DFT results

Crystal & Case & Method & Remark & Nuclear quadrupole coupling constant C_Q of ¹⁷O [MHz] \\
\hline
amorphous InGaZnO4 & O atom (bonded to 1 In, 1 Ga and 2 Zn; 3.83 Å from the defect) at interstitial H (charge -1; as H on metal; nearest metals Ga at 1.8 Å, In at 2.0 Å, Zn at 2.3 Å, Ga at 2.9 Å and In at 3.2 Å) & LAK on r²SCAN geometries & such values missed their lab check; a learned potential made the glass; usually not the lowest form at this charge; includes a lasting rearrangement of the glass & -1.03 \\